First-principles data

| formula | space group | functional | average distance from the S site to its 6 nearest neighbors [Å] |
|---|---|---|---|
| InSbS$_{4}$ | C2/m | PBEsol | 3.056 |
| Ca$_{2}$SnGeS$_{4}$ | P2/m | HSE06 | 2.847 |
| Li$_{2}$MgSnS$_{4}$ | P2/m | r2SCAN | 2.624 |
| AuInS$_{4}$ | C2/m | PBEsol | 2.820 |
| K$_{2}$AcSbS$_{4}$ | P2/m | r2SCAN | 3.075 |